[r2SCAN] monoclinic magnesium niobium oxide Mg2Nb2O7 [C2/m]: mean distance from the Nb site to its 5 nearest neighbours = 1.943 Å